{"compound": "Ta8W2Al5", "space_group": "Cmmm", "method": "DFT-PBE", "theoretical density [g/cm³]": 12.84, "formation energy ΔE_cp relative to the most competing phases [meV/atom]": 16, "cohesive energy of the solid [eV/atom]": 6.82, "N(E_F) [per eV per atom]": 0.45}
{"compound": "Au2ORb4", "space_group": "I4/mmm", "method": "DFT (r2SCAN)", "formation energy per atom [eV/atom]": -0.62}
{"compound": "F7TlY2", "space_group": "C2/m", "method": "DFT-PBE", "formation energy per atom [eV/atom]": -3.62}
{"compound": "ReF4 (rhenium tetrafluoride)", "space_group": "I4/mmm", "method": "DFT (r2SCAN)", "maximum local moment m_max [μB]": 1.34, "net magnetization [T]": 0.00, "energetic preference for ferromagnetism over the lowest-lying alternative ordering [meV per magnetic atom]": -168}
{"compound": "tau-manganese aluminum", "space_group": "P4/mmm", "method": "DFT (r2SCAN)", "average volume per atom [Å³/atom]": 13.9}
{"compound": "F6KPdV", "space_group": "R3", "method": "r2SCAN+U", "formation energy per atom [eV/atom]": -2.58}
{"compound": "Ba2Ir3In", "space_group": "R-3m", "method": "DFT (r2SCAN)", "magnetic moment [μB per atom]": 0.00}
{"compound": "Al3PSe3", "space_group": "Amm2", "method": "DFT (r2SCAN)", "formation energy per atom [eV/atom]": -0.92}
{"compound": "CdK2Pb", "space_group": "Cmcm", "method": "DFT (r2SCAN)", "magnetic moment [μB per atom]": 0.00}
{"compound": "Ba20Er9NbO36", "space_group": "P-3", "method": "DFT (r2SCAN)", "theoretical density [g/cm³]": 6.93, "formation energy ΔE_cp relative to the most competing phases [meV/atom]": 31}
{"compound": "CdF6Pb2", "space_group": "P-62m", "method": "DFT (r2SCAN)", "computed smallest direct gap [eV]": 3.54}
{"compound": "Ruddlesden-Popper MnO4Sr2", "method": "r2SCAN+rVV10", "magnetic moment [μB per atom]": 0.00}
{"compound": "Ba2YBiO6", "space_group": "R-3", "method": "DFT-PBE", "computed E_g [eV]": 1.96}
{"compound": "Cr2MnO6", "space_group": "P42/mnm", "system": "double counting: following, kelvin: 600", "method": "PBEsol+DMFT at 600 K, paramagnetic", "DMFT gap in the paramagnetic phase [eV]": 0.0, "largest long-lived local moment along one axis in paramagnetic DMFT [μB]": 2.8, "maximum root-mean-square z component of the instantaneous local moment in DMFT [μB]": 3.06}
{"compound": "MgHgO2", "space_group": "R-3m", "method": "DD-r2SCANH with spin-orbit coupling", "DD-r2SCANH minimum direct gap minus fundamental gap [eV]": 0.51}
{"compound": "BiSb2Sr2", "space_group": "I4/mmm", "method": "DFT (r2SCAN)", "formation energy per atom [eV/atom]": -0.82}